Computed values

When an O atom (in C12H14O3Y; bonded to 2 O) of the adsorbed product of the step O-Y(MeCp)2* + O3 → O-Y(MeCp)(MeCpO3)* (earlier: Y(MeCp)3 binds at O-H and loses MeCp as MeCpH) on α-cristobalite SiO2 (101) with silanol number α_OH = 4.9 nm⁻² (single silanols) (coverage = 0.61/nm2) is calculated with r2SCAN ΔSCF on r2SCAN+rVV10 geometries (remark: not checked against measurements; the product may have lower forms), the initial-state part of the O 1s shift (relative to O bonded to 2 O in gaseous O3) is -4.94 eV.

We ran r2SCAN ΔSCF on r2SCAN+rVV10 geometries on a surface O atom (bonded to 3 La, and to Al of the adsorbate; 0.8 Å below the adsorbate-free surface's top heavy atom) beside the adsorbed product of the step O-AlEt2* + H2O → O-AlEt(OH)* + C2H6 (earlier: AlEt3 monomer binds at O-H and loses Et as C2H6) on hydroxylated hexagonal La2O3(0001) (10.0 OH/nm²) (coverage = 0.83/nm2) (remark: its lab check passed, but had no case like this; one of several forms of this termination; the surface is metastable, as it has a lower form; the substrate's O line converged slowly; the product may have lower forms) and found that its initial-state part of the O 1s shift (relative to the substrate's own line) is 0.14 eV.